adsorbed SiF₄ on amorphous HfO₂ at an OH coverage of 6.7 groups per nm², intact molecule, surface coverage 0.84 nm^-2
functional: RPBE-D3//r2SCAN+rVV10
remark: not checked against measurements; one small patch, and a learned potential made the glass
adsorption energy (negative if bound): -0.82 eV

hexafluoroacetylacetone (enol) adsorbed on bare TiN(100), intact molecule, surface coverage 0.86 nm^-2
functional: vdW-DF2
remark: the same calculation in r2SCAN+rVV10 missed its lab check; at best metastable, as a reacted form is lower in r2SCAN+rVV10
adsorption energy (negative if bound): -2.59 eV

TaCl₃ adsorbed on the Si-terminated TaSi₂(101̄2) surface
functional: RPBE//rev-vdW-DF2
remark: the same calculation in rev-vdW-DF2 missed its lab check; the surface itself rearranges; may be bound too weakly, as this method favours another spin
adsorption energy (negative if bound): -2.97 eV
formation energy (against Ta(s), HCl(g) and H2(g)): -3.16 eV

atomic H adsorbed on α-cristobalite SiO2(101) with 4.9 Si-CH3 per nm², at an adsorbate coverage of 0.61 per square nanometre
functional: rev-vdW-DF2//r2SCAN+rVV10
remark: not checked against measurements; at best metastable, as a reacted form is lower in r2SCAN+rVV10
adsorption energy (negative if bound): -0.09 eV
adsorption energy (against half a free H2 molecule): 2.34 eV

CF₄-adsorbed hydroxylated α-Al₂O₃ (0001) surface, 15.3 bridging OH groups/nm², intact molecule, surface coverage 0.73 nm^-2
functional: RPBE-D3//r2SCAN+rVV10
remark: not checked against measurements
adsorption energy (negative if bound): -0.19 eV

AlMe3 adsorbed on Si(100)-(2×1), with one Br on each dimer atom, coverage 0.85 per nm², intact
functional: rev-vdW-DF2//r2SCAN+rVV10
remark: not checked against measurements; counts from the monomer, though the vapour can be largely dimers; at best metastable, as a reacted form is lower in r2SCAN+rVV10
adsorption energy (negative if bound): -0.38 eV

SiH3(NMe2) adsorbed on hydroxylated rutile SnO2(110), with 4.7 terminal OH and 4.7 bridging OH per nm², intact molecule, surface coverage 0.78 nm^-2
functional: rev-vdW-DF2//r2SCAN+rVV10
remark: not checked against measurements; depends on the slab's thickness
adsorption energy (negative if bound): -0.55 eV

atomic H adsorbed on hydroxylated monoclinic ZrO2(-111), with 2.3 terminal OH, 2.3 bridging OH and 2.3 H2O per nm², at an adsorbate coverage of 0.75 per square nanometre
functional: rev-vdW-DF2//r2SCAN+rVV10
remark: not checked against measurements
adsorption energy (negative if bound): -0.90 eV
adsorption energy (against half a free H2 molecule): 1.53 eV

BCl3 adsorbed on bare C54-TiSi2(001), coverage 0.64 per nm², intact
functional: optB88-vdW
remark: not checked against measurements; the thin slab distorts; the surface is metastable, as it has a lower form
adsorption energy (negative if bound): -2.39 eV

CH₄ over fluorinated rutile TiO₂(110) bearing F at 5.2 nm⁻² in terminal and 5.2 nm⁻² in bridging sites, intact molecule, surface coverage 0.87 nm^-2
functional: RPBE-D3//r2SCAN+rVV10
remark: not checked against measurements; depends on the slab's thickness; the surface is metastable, as it has a lower form
adsorption energy (negative if bound): -0.15 eV

Mo(111) with adsorbed CH₂NH
functional: optB88-vdW//rev-vdW-DF2
remark: the same calculation in rev-vdW-DF2 missed its lab check
adsorption energy (negative if bound): -2.33 eV
formation energy (against CH4(g), NH3(g) and H2(g)): 0.01 eV

CH3CH2CH3 adsorbed on W(110)
functional: optB88-vdW//rev-vdW-DF2
remark: the same calculation in rev-vdW-DF2 missed its lab check
adsorption energy (negative if bound): -0.44 eV
formation energy (against CH4(g) and H2(g)): 0.90 eV

HF adsorbate on the clean (0001) surface of ruthenium, intact molecule, surface coverage 0.99 nm^-2
functional: r2SCAN+rVV10
remark: this method missed its lab check
adsorption energy (negative if bound): -0.32 eV

OH adsorbate on the clean (111) surface of palladium, intact molecule, surface coverage 0.95 nm^-2
functional: RPA@PBEsol//r2SCAN+rVV10
adsorption energy (negative if bound): -2.25 eV

HfF4 adsorbed on bare monoclinic WO3(001), coverage 0.92 per nm², intact
functional: r2SCAN+rVV10
remark: not checked against measurements; partly dissociated, with a bond stretched by over 18%
adsorption energy (negative if bound): -2.05 eV

SiH4 adsorbed on Mo/Si-terminated tetragonal MoSi2(110)
functional: RPBE//rev-vdW-DF2
remark: the same calculation in rev-vdW-DF2 missed its lab check
adsorption energy (negative if bound): -0.62 eV

HfCl₄/h-BN (freestanding monolayer), intact molecule, surface coverage 0.74 nm^-2
functional: RPBE-D3//r2SCAN+rVV10
remark: not checked against measurements
adsorption energy (negative if bound): -0.39 eV

AlMe3 adsorbed on 4H-SiC(000-1), with one H on each top C atom, intact molecule, surface coverage 1.02 nm^-2
functional: RPBE-D3//r2SCAN+rVV10
remark: not checked against measurements; counts from the monomer, though the vapour can be largely dimers
adsorption energy (negative if bound): -0.52 eV

Cu(hfac)(cod) adsorbed on Cu(111), cod: 1,5-cyclooctadiene, hfac: hexafluoroacetylacetonate
functional: optB88-vdW//rev-vdW-DF2
remark: the same calculation in rev-vdW-DF2 missed its lab check; some starts fell apart, so it may be short-lived
adsorption energy (negative if bound): -1.35 eV
formation energy (against Cu(s), CH4(g), H2O(g), HF(g) and H2(g)): 16.21 eV

EtOH adsorbed on bare Ge(100), with buckled dimers (p(2×2)), intact molecule, surface coverage 0.78 nm^-2
functional: r2SCAN+rVV10
remark: this method missed its lab check
adsorption energy (negative if bound): -0.97 eV

H₂(ads) on (Ni,Si)-terminated NiSi(111) (Si precoverage = 2.6 atoms/nm²), in-plane cell area 1.16 nm²
functional: r2SCAN+rVV10//rev-vdW-DF2
remark: the same calculation in rev-vdW-DF2 missed its lab check on clean surfaces
adsorption energy (negative if bound): -0.06 eV
change in adsorption energy from the clean surface (positive if weaker): 0.00 eV

NH₃ adsorbed on AlN(101̄0), with one F on each top Al and one H on each top N, intact molecule, surface coverage 1.08 nm^-2
functional: HSE06-D3//r2SCAN+rVV10
remark: not checked against measurements
adsorption energy (negative if bound): -0.66 eV

cyclo[CH₂CH₂CH₂CHCH]* on Rh(111)
functional: r2SCAN+rVV10//rev-vdW-DF2
remark: the same calculation in rev-vdW-DF2 missed its lab check; the slab's lower magnetic state isn't used
adsorption energy (negative if bound): -1.77 eV
formation energy (against CH4(g) and H2(g)): 3.65 eV

ZrCl₄ on hydroxyl-covered wurtzite ZnO (101̄0) with μ1-OH, bridging OH and H₂O densities of 3.0, 3.0 and 3.0 nm⁻², respectively, intact molecule, surface coverage 0.75 nm^-2
functional: ωB97M-V//r2SCAN+rVV10
remark: not checked against measurements; a bond of the surface opens
adsorption energy (negative if bound): -2.54 eV